{"compound": "Mo2SeTe3", "space_group": "P2/m", "method": "r²SCAN+rVV10", "volume [Å3/atom]": 24}
{"compound": "VTaO4", "space_group": "I-4m2", "system": "Ti substituting for V, 1 in 5", "method": "DFT-HSE06", "substitution energy E_sub [eV]": -0.9}
{"compound": "barium pyrovanadate (110)", "space_group": "C2/m", "system": "18.5 Å slab", "method": "DFT-r2SCAN", "VBM depth below vacuum [eV]": 5.9}
{"compound": "Br6 Na1 Rb2 Sc1", "space_group": "I4/m", "system": "neutral vacant Br site (4-fold site), 30 atoms/cell", "method": "DFT-r2SCAN", "average outward relaxation of the first-neighbor shell around the defect [Å]": 0.210, "maximum host-atom displacement [Å]": 0.567}
{"compound": "Cu1 Mg2 Y2", "space_group": "C2/c", "system": "neutral vacant Y site, 30 atoms/cell", "method": "SG4", "DOS near E_F (about ±0.4 eV) [states/eV per atom]": 0.876}
{"compound": "Cd3 Mg2 Se1 Te4 (112̄0)", "space_group": "R3m", "system": "4.5 Å slab", "method": "DFT-HSE06", "CBM depth below vacuum [eV]": 3.1}
{"compound": "As1 Cd4 I1 Se2 (100)", "space_group": "I4̄2m", "system": "12.4 Å slab", "method": "DFT (LDA)", "calculated electronic band gap [eV]": 0.9}
{"compound": "Al2 Cu1 Ru2", "space_group": "P4/m", "method": "optB88-vdW", "DOS near E_F (about ±0.4 eV) [states/eV per atom]": 0.638}